Simulation summary

## KCu2As4 (I4/mmm, no. 139)
DFT (r2SCAN) results
magnetic moment per atom: 0.0 μ_B/atom

## Mn6FeAlSi2 (Cmcm, no. 63)
DFT (r2SCAN) results
volume per atom: 13 Å3/atom

## CaSn3Se4 (Pm-3m, no. 221)
r2SCAN+rVV10 results
volume per atom: 27 Å3/atom

## Li12Si3B2 (R-3m, no. 166)
DFT (PBE) results
crystal density: 1.37 g/cm^3
signed distance to the hull of all other phases (positive above): 85 meV per atom
atomization energy per atom: 2.83 eV atom⁻¹
N(E_F): 0.25 per eV per atom

## Ni12Fe7O24 (C2/m, no. 12)
r2SCAN+U results
E_form: -1.4 eV atom⁻¹

## cubic Cs2SnBr6
a fit to the RPA's screening (on r2SCAN's bands) results
reciprocal screening length: 1.20 Å⁻¹

## CoTcF6 (R-3, no. 148)
r2SCAN+U results
ferromagnetic stabilization energy at fixed geometry: -28.1 meV per magnetic atom
change in E_AFM − E_FM per 1% volume expansion: 1.67 meV per magnetic atom
relative volume difference between parallel and antiparallel spin alignments (parallel minus antiparallel): 2.22 %
ratio of local moment magnitudes in the ferromagnetic state to those in the antiferromagnetic state: 1.01
magnitude of the change in the energy difference between parallel and antiparallel spin configurations on 1% volume expansion: 1.67 meV per magnetic atom
abs(ΔV/V) required for degeneracy of the parallel and antiparallel spin configurations: 16.7 %

## CsMg4Bi3 (P4/mmm, no. 123)
r2SCAN+rVV10 results
magnetic moment per atom: 0.0 μ_B/atom

## HfMnIr2 (P4/mmm, no. 123)
DFT (r2SCAN) results
magnetic moment per atom: 0.0 μ_B/atom

## CoSnBr5F (P21, no. 4)
r2SCAN+U results
remark: the magnetic order is undecided
maximum local magnetic moment: 2.56 Bohr magnetons
magnetic polarization J: 0.00 T
energy by which FM order is favored over the best competing order: 0.0 meV per magnetic atom

## LiVO2F (Cc, no. 9)
r2SCAN+rVV10 results
crystal density: 3.82 g/cm^3
signed distance to the hull of all other phases (positive above): 102 meV per atom
atomization energy per atom: 5.41 eV atom⁻¹
N(E_F): 0.17 per eV per atom

## Ac2NiTcO6 (P4/mmm, no. 123), double counting: following, kelvin: 600
PBEsol+DMFT at 600 K results
magnetic-ion contribution to the states at the poorer edge of that gap: 53 %